{"formula": "Li5B6C6", "sg": "#162", "xc": "r2SCAN", "ΔHf [eV atom⁻¹]": -0.3}